Simulation summary

| Crystal | Space group | Theory | Calculated direct gap Eg,dir [eV] |
|---|---|---|---|
| BeZn₅S₄Te₂ | R3 | r²SCAN | 1.735 |